| formula | space group | case | functional | remark | result |
|---|---|---|---|---|---|
| GaAs | F-43m | ordered alloy with Si on 1 of 8 Ga sites, neutral Ga7SiAs8 cell of symmetry F-43m, in shear on (111) along [11-2], other stresses relaxed | DFT-r2SCAN | - | distance between the Ga-As neighbours that the load stretches most (at 38.5% shear strain) 2.615 Å; distance between the Ga-As neighbours that the load stretches most (at 42% shear strain) 2.644 Å; distance between the Ga-As neighbours that the load stretches most (at 43.8% shear strain) 2.674 Å; distance between the Ga-As neighbours that the load stretches most (at 44.6% shear strain) 2.740 Å |
| hydroxylated (001) surface of anatase TiO$_2$ with 4.7 terminal OH groups per nm² | - | C atom (in C6H18N3O3Ti; bonded to 2 H, N and O) of the adsorbed product of the step O-Ti(NMe2)3* + O3 → O-Ti(NMe2)2(NMeCH2-OOOH)* (earlier: Ti(NMe2)4 binds at O-H and loses NMe2 as HNMe2), areal coverage of 0.78 per square nanometer | PBEsol ΔSCF on r2SCAN+rVV10 geometries | not checked against measurements; the real surface's full reconstruction is left out; the product may have lower forms | core-level C 1s binding-energy shift (relative to C bonded to 3 H and N in gaseous Ti(NMe2)4, a mean over 8 such atoms) 1.13 eV |
| amorphous indium-gallium oxide (3:1 In:Ga) | - | Ga atom (bonded to 5 O; 3.72 Å from the defect) at interstitial H (charge +1; as a hydroxyl; nearest metals In at 2.7 Å, In at 2.7 Å, In at 2.8 Å, Ga at 3.1 Å and In at 3.5 Å) | DFT-r2SCAN | such values missed their lab check; a learned potential made the glass | quadrupole coupling C_Q of ⁷¹Ga 19.3 MHz; field-gradient asymmetry η 0.66 |
| amorphous In-Ga oxide (In:Ga = 1:1) | - | O atom (bonded to 1 In and 2 Ga at 1.86 to 2.03 Å), defect-free, quenched sample 8 | DFT-r2SCAN | such values missed their lab check; a learned potential made the glass | quadrupole coupling C_Q of ¹⁷O 4.20 MHz; field-gradient asymmetry η 0.17 |
| WCl$_5$ on unpassivated C54-TiSi$_2$(001) | - | molecular adsorption, coverage 0.64 nm⁻² | rev-vdW-DF2 | not checked against measurements; the thin slab distorts; the surface is metastable, as it has a lower form; at best metastable, as a reacted form is lower in r2SCAN+rVV10 | adsorption energy (negative if bound) -6.45 eV |
| gas-phase formation of TiClF$_3$ and SnCl$_3$F from TiF$_4$ and SnCl$_4$ via ligand exchange | - | - | transition-state theory with Eckart tunneling on ωB97M-V//ωB97X-D3(BJ) | not checked against measurements | log10 of the rate constant in cm³ molecule⁻¹ s⁻¹ (100 °C, high-pressure limit) -18.5; log10 of the rate constant in cm³ molecule⁻¹ s⁻¹ (200 °C, high-pressure limit) -17.6; log10 of the rate constant in cm³ molecule⁻¹ s⁻¹ (300 °C, high-pressure limit) -16.9; log10 of the rate constant in cm³ molecule⁻¹ s⁻¹ (400 °C, high-pressure limit) -16.5 |
| dissociation of adsorbed HCHO into HCO* and H* on Al-terminated Ni$_2$Al$_3$(10$\bar{1}$1) | - | - | optB88-vdW//rev-vdW-DF2 | not checked against measurements | reaction energy (each species adsorbed separately) -0.31 eV |
| C_3≡Si• defect near the interface of SiO$_2$ on the polar faces of 4H-SiC | - | 0.8 Å into the 4H-SiC from interface 1, the Si face, (0001), of 4H-SiC against SiO2, total charge 0, reaction: Si-H → bare Si + H on a nearby anion | DFT-r2SCAN | one path at one site in one model; the same calculation in HSE06 missed its lab check | forward barrier 3.08 eV |
| AlN | - | O$_{\mathrm{i}}$, total spin moment of 1 μB in the +1 charge state and 0 μB in the 0 charge state | DFT-r2SCAN | the same atoms are lower as another defect; this method missed its lab check | transition level above valence band (+1/0) 0.54 eV; transition level below conduction band (+1/0) 4.36 eV |
| a single W adatom on Ru(0001) with Pt in a quarter of its top layer | - | - | r2SCAN+rVV10 | not checked against measurements; the added element's arrangement is assumed | hopping diffusion barrier in the easiest direction 1.327 eV |
| 4H-SiC | - | vanadium substitutional on Si complexed with a H interstitial defect, at the k site of Si, total magnetic moment 1 μ_B for q = -1 and 2 μ_B for q = -2 | DFT-r2SCAN | - | mass-weighted displacement ΔQ between the charge states (-1/-2) 0.58 amu^½ Å; largest displacement of an atom between the charge states (-1/-2) 0.06 Å |
| elementary step MoOCl$_3$* → MoOCl$_2$* + Cl* on C$_2$H$_5$-covered Mo(110) with 3.6 preadsorbed C$_2$H$_5$ per nm² | - | slab cell with a surface area of 1.12 nm² | rev-vdW-DF2 | this method missed its lab check on clean surfaces' barriers; it may split as it lands; the layer rearranges into a higher form than its reference, and a lower one may exist; further bonds break past the saddle | activation barrier from the adsorbed reactant 0.10 eV |
| alpha-Al2O3 | R-3c | C on Al's site next to Cl on O's site, charge 0, C1 symmetry | RPBE at r2SCAN's lattice | - | mean distance from C to 2 O neighbours (for the defect's C) 1.411 Å |
| α-cristobalite SiO$_2$(101) at a hydroxyl coverage of 4.9 nm⁻² (one OH per silanol Si) | - | reaction O-H* + Ta(OEt)5 → O-Ta(OEt)4* + EtOH (first ligand exchange), A$_{cell}$ = 1.63 nm² | rev-vdW-DF2//r2SCAN+rVV10 | r2SCAN+rVV10 missed its lab check on barriers | activation barrier (from the adsorbed state) 0.00 eV; transition-state energy (relative to the separated reactants) -1.51 eV; reverse barrier (from the adsorbed products) 0.38 eV |
| Fe2 cluster on Ag(111) | - | most stable cluster geometry obtained, surface reaction not included | RPBE | the same calculation in r2SCAN+rVV10 missed its lab check | binding energy per atom against isolated adatoms (positive if bound) 0.43 eV; energy to detach one atom as an isolated adatom 0.85 eV; energy per atom relative to the bulk metal 2.05 eV; binding energy per atom against free atoms (positive if bound) 2.22 eV |
| a-InGaZnO$_4$ terminated by OH at an areal density of 6.9 nm⁻² | - | band of the W-O stretch of O bonded to Ga and W (mixed with the Ga-O stretch of O bonded to Ga and W; one mode per cell) at the reacting site before the step O-H* + O-WF5* → (O)2WF4* + HF (earlier: WF6 binds at O-H and loses F as HF), 1.2 nm² per periodic cell | r2SCAN+rVV10 | such values missed their lab check in r2SCAN+rVV10; one small patch, and a learned potential made the glass | harmonic wavenumber 872 cm-1; harmonic wavenumber with D in place of H 874 cm-1 |
| defect complex of C_O and H near the interface of amorphous HfO$_2$ on amorphous InGaZn$_4$O$_7$ | - | 0.2 Å from interface 1 on the amorphous HfO$_2$ side | DFT-r2SCAN | one site in one model; includes a wider rearrangement of the stack; an unsure charge correction; its depth differs with its charge; the passivant doesn't stay bonded at the defect; not checked against measurements | binding energy (positive if bound) relative to a free H atom (charge +5 before and after) 3.55 eV; binding energy (positive if bound) relative to a free H atom (Fermi level at the VBM of amorphous InGaZn4O7) 3.85 eV; binding energy (positive if bound) relative to a free H atom (Fermi level at mid-gap of amorphous InGaZn4O7) 3.19 eV; binding energy (positive if bound) relative to a free H atom (Fermi level at the CBM of amorphous InGaZn4O7) 2.73 eV |
| Si_ad on free-standing ML InSe | - | - | DFT-HSE06 | such values missed their lab check | transition level above valence band (+2/+1) 0.48 eV; transition level below conduction band (+2/+1) 1.79 eV; transition level relative to the vacuum level (+2/+1) -5.96 eV |
| aqueous reaction Ti(OSiH$_3$)$_2$(OH)-OSiH$_3$ + HF (Ti–O cleavage, Ti silicate cluster model) | - | 3 extra explicit H2O, [etchant] = 1 M, incoming ligand coordinates to the metal first | LC-ωPBE-D3(BJ)/SMD//B3LYP-D4 | this method missed its lab check; includes the metal's uptake of water; the metal may hold too few waters; forms with a further bridge, which can be much lower, were left out | Gibbs energy of the product complex relative to the separated reactants (25 °C) -2.9 kJ/mol |
| first transition state in the aqueous cleavage of the Si-O bond of Si(OH)3-OAl(OH)2(H2O) (a cluster model of a silicate of Al) by water (helped by H3PO4) | - | 3 further explicit waters, etchant at 1 mol/L, associative path; at this point: Si-O forms and H transfer | B3LYP-D4/C-PCM | - | Si-O distance (bond to the leaving group) 1.717 Å; magnitude of the imaginary frequency 114 cm-1; Si-O distance (forming bond) 2.260 Å; angle between the forming bond and the bond to the leaving group 177 degrees |
| a-HfO$_2$ on a-SiO$_2$ | - | added O atom (bonded to 1 O at 1.45 Å and 3 Hf at 2.19 to 2.42 Å; 3.4 Å into the amorphous HfO2 from the interface) at interstitial O (charge 0; 3.4 Å into the amorphous HfO2 from the interface) in a stack | PBEsol ΔSCF on HSE06 geometries | atoms' shifts narrowly missed their lab check; one small model of the interface | core-level O 1s binding-energy shift (relative to the mean line inside the amorphous HfO2 without the defect) 2.18 eV; initial-state part of the O 1s shift (relative to the mean line inside the amorphous HfO2 without the defect) 2.13 eV; final-state (screening) part of the O 1s shift (relative to the mean line inside the amorphous HfO2 without the defect) 0.05 eV |
| gas-phase ion-pair formation e⁻ + Hf(OMe)4(SMe2) → Hf(OMe)3(SMe2)⁺ + OCH3⁻ + e⁻ | - | - | r2SCAN-D4//ωB97X-D3(BJ) | not checked against measurements | thermochemical threshold energy at 0 K 7.66 eV |
| the reaction SiH2I2* → SiH2I* + I* on Si-terminated Mo3Si(110) precovered with 3.7 N(CH3)2 per nm² | - | 1.35 nm² cell | harmonic transition-state theory on rev-vdW-DF2 | this method missed its lab check on clean surfaces' barriers; the layer rearranges into a higher form than its reference, and a lower one may exist; the search may have missed a lower arrangement of the layer; any barrier to entering the layer is left out | log10 of the reaction probability per collision from the gas (300 °C, if the layer doesn't block it) 0.0 |
| Si-terminated NiSi$_2$(111) with 15.6 Si per nm² preadsorbed plus adsorbed atomic H | - | slab cell with a surface area of 1.15 nm² | rev-vdW-DF2 | - | net Bader charge on the adsorbate -0.60 e; work function change on adsorption -0.07 eV; highest harmonic wavenumber of the adsorbate 1978 cm-1 |